Calculated properties

Q: What does DFT-PBEsol give for the band of the C-H stretch of CH bonded to two C and Ir (the higher in wavenumber of 2 such; 4 modes per cell) at the reacting site before the step C5H5* + H* → CpH (earlier: CpH dissociates at a bond to H) on bare iridium (111) substrate (cell covering 1.0 square nanometres)?
A: The mean length of the stretching bonds is 1.094 Å.

Q: What does DFT-r2SCAN give for an O atom (bonded to 1 In and 2 Ga; to 1 In and 3 Ga without the defect; 2.81 Å from the defect) at interstitial H (charge -1; as a hydroxyl; nearest metals In at 2.6 Å, Ga at 2.8 Å, In at 2.9 Å, Ga at 3.0 Å and In at 3.1 Å) in amorphous 2:3:1 indium-gallium-zinc oxide (remark: such values missed their lab check; a learned potential made the glass; metals trap two of the electrons, and in HSE06 such forms are almost never as stable as charge +1; includes a lasting rearrangement of the glass)?
A: The quadrupole coupling C_Q of ¹⁷O is 5.38 MHz and the field-gradient asymmetry η is 0.12.